Computed values

Calculations on Co2Pt2NiAl5 [No. 38] (+1.2% [010] uniaxial strain) with PBEsol yield a D(E) averaged from about 0.2 eV below to about 0.2 eV above EF of 0.497 states/eV per atom, a degree of spin polarisation around EF of 8.51 %, a strain-induced change in total energy of 0.338 meV per atom and a uniaxial stress (tension positive) of 0.948 GPa. With LDA, we obtain for NbRh2Zn [I4/mmm] (+3.6% shear strain between [001] and [110]) a D(E) averaged from about 0.2 eV below to about 0.2 eV above EF of 0.383 states/eV per atom and a mean Fermi velocity ⟨vF⟩ of 5.459 10⁵ m/s.